Calculated properties

r²SCAN+rVV10 predicts that an isolated Al2O3(100) slab of 6 cation layers built from the θ phase (C2/m) (indexed on a 11.8 × 2.9 × 5.6 Å cell, 2×1 cell, with 2 × (O replaced by NH) on each face per 33 Å² cell) (remark: not checked against measurements) has a Δd_1,2/d_bulk (cation layers counted from the surface, average of both surfaces) of 0.2 %, a Δd_2,3/d_bulk (cation layers counted from the surface, average of both surfaces) of -0.6 % and a Δd_3,4/d_bulk (cation layers counted from the surface, average of both surfaces) of 0.0 %.
r²SCAN+rVV10 gives a free-standing (-101) film of 8 cation layers cut from monoclinic (P21/c) ZrO2 (with 3 HF taken up on each face per 35 Å² cell) (remark: not checked against measurements) a Δd_1,2/d_bulk (cation layers counted from the surface, average of both surfaces) of 2.3 %, a Δd_2,3/d_bulk (cation layers counted from the surface, average of both surfaces) of 1.5 %, a Δd_3,4/d_bulk (cation layers counted from the surface, average of both surfaces) of 0.5 % and a Δd_4,5/d_bulk (cation layers counted from the surface, average of both surfaces) of 1.0 %.
r²SCAN+rVV10 predicts that an unsupported (010) nanosheet comprising 8 cationic layers of antipolar Pbca-Hf0.5Zr0.5O2 (Miller indices referred to a 10.0 × 5.2 × 5.1 Å cell, alternating Hf and Zr planes, clean surface) (remark: this method missed its lab check) has a relaxation of the metal-layer spacing d_1,2 compared with the bulk crystal (first layer on the side with the higher vacuum energy level) of -3.9 %, a relaxation of the metal-layer spacing d_2,3 compared with the bulk crystal (first layer on the side with the higher vacuum energy level) of 0.5 %, a relaxation of the metal-layer spacing d_3,4 compared with the bulk crystal (first layer on the side with the higher vacuum energy level) of 0.1 %, a relaxation of the metal-layer spacing d_4,5 compared with the bulk crystal (first layer on the side with the higher vacuum energy level) of 0.1 %, a relaxation of the metal-layer spacing d_5,6 compared with the bulk crystal (first layer on the side with the higher vacuum energy level) of -0.2 % and a relaxation of the metal-layer spacing d_6,7 compared with the bulk crystal (first layer on the side with the higher vacuum energy level) of 0.8 %.
r²SCAN+rVV10 gives a free-standing (112) film of 6 cation layers cut from anatase (I41/amd) TiO2 (with 1 × (3 O replaced by 2 N) on each face per 29 Å² cell) (remark: not checked against measurements) a Δd_1,2/d_bulk (cation layers counted from the surface, average of both surfaces) of -27.0 %, a Δd_2,3/d_bulk (cation layers counted from the surface, average of both surfaces) of 1.3 % and a Δd_3,4/d_bulk (cation layers counted from the surface, average of both surfaces) of -0.9 %.
r²SCAN+rVV10 gives a free-standing HfO2 slab (parent phase: monoclinic P21/c, orientation: (110), cation layers: 10) (clean surface) (remark: this method missed its lab check) a Δd_1,2/d_bulk (cation layers counted from the surface, average of both surfaces) of -16.3 %, a Δd_2,3/d_bulk (cation layers counted from the surface, average of both surfaces) of 7.0 %, a Δd_3,4/d_bulk (cation layers counted from the surface, average of both surfaces) of -4.5 %, a Δd_4,5/d_bulk (cation layers counted from the surface, average of both surfaces) of 1.7 % and a Δd_5,6/d_bulk (cation layers counted from the surface, average of both surfaces) of -1.8 %.
r²SCAN+rVV10 gives a substrate-free GeO2 film (tetragonal rutile, P42/mnm) with (001) orientation and 13 layers of cations (clean surface) (remark: this method missed its lab check) a Δd_1,2/d_bulk (cation layers counted from the surface, average of both surfaces) of -26.3 %, a Δd_2,3/d_bulk (cation layers counted from the surface, average of both surfaces) of 17.1 %, a Δd_3,4/d_bulk (cation layers counted from the surface, average of both surfaces) of -8.0 %, a Δd_4,5/d_bulk (cation layers counted from the surface, average of both surfaces) of 4.7 %, a Δd_5,6/d_bulk (cation layers counted from the surface, average of both surfaces) of -2.0 % and a Δd_6,7/d_bulk (cation layers counted from the surface, average of both surfaces) of 0.8 %.
r²SCAN+rVV10 predicts that a free-standing (0001) film of 2 cation layers cut from wurtzite (P63mc) ZnO (bare, faces named by its polarization as cut) (remark: this method missed its lab check; the film left that phase as it relaxed, and what it became depends on the search) has a (d_1,2 − d_bulk)/d_bulk for cation planes numbered from the +P face of -10.9 %.
r²SCAN+rVV10 gives a free-standing (-201) nanosheet of β-Ga2O3 (C2/m) containing 6 layers of cations (12.2 × 3.0 × 5.8 Å cell setting, 2×1 lateral supercell, uptake of 6 H2O per 45 Å² of each surface) (remark: not checked against measurements) a Δd_1,2/d_bulk (cation layers counted from the surface, average of both surfaces) of -0.6 %, a Δd_2,3/d_bulk (cation layers counted from the surface, average of both surfaces) of 0.7 % and a Δd_3,4/d_bulk (cation layers counted from the surface, average of both surfaces) of 0.0 %.